{"formula": "(100) TlBaLaSi3O9 surface", "sg": "Cc, monoclinic", "xc": "r²SCAN", "surface energy [J/m2]": 0.69}
{"formula": "NaSnN", "sg": "R3m", "case": "(01-12) surface", "xc": "r²SCAN+rVV10", "remark": "may be polar", "surface energy [J/m2]": 1.05}
{"formula": "(100) BiInS surface", "sg": "C2/m, monoclinic", "xc": "r²SCAN+rVV10", "surface energy [J/m2]": 0.18}
{"formula": "(103) ScGa2 surface", "sg": "Imma, orthorhombic", "xc": "r²SCAN", "surface energy [J/m2]": 1.06}
{"formula": "Ti5N2", "sg": "C2/c", "case": "(11-1) surface", "xc": "r²SCAN", "surface energy [J/m2]": 2.40}
{"formula": "(101) Ag2ZnGa surface", "sg": "Pmm2, orthorhombic", "xc": "r²SCAN+rVV10", "surface energy [J/m2]": 0.97}
{"formula": "(10-11) CaNb2O6 surface", "sg": "P-3, trigonal", "xc": "r²SCAN+U", "surface energy [J/m2]": 0.76}
{"formula": "(11-23) In2Al3BiSb4 surface", "sg": "R3m, rhombohedral", "xc": "r²SCAN+rVV10", "surface energy [J/m2]": 0.65}